{"compound": "Hf3Rh2In3", "space_group": "P31m", "system": "neutral In vacancy, 48-atom cell, from the pure elements", "method": "r²SCAN", "E_form [eV]": 2.27}
{"compound": "h-lithium manganese borate", "system": "neutral interstitial fluorine, 36-atom supercell, referenced to the pure elements", "method": "HSE06", "remark": "not the ground state", "E_form [eV]": -1.52}
{"compound": "Hf₃AuCu₂Zn₃", "space_group": "P31m, trigonal", "system": "neutral zinc vacancy defect, 27-atom supercell, referenced to the pure elements", "method": "PBEsol", "E_form [eV]": 2.12}
{"compound": "HfMn₄Al", "space_group": "F-43m, cubic", "system": "neutral manganese vacancy defect, 24-atom supercell, referenced to the pure elements", "method": "PET-OMat-S (machine-learned potential)", "E_form [eV]": 1.85}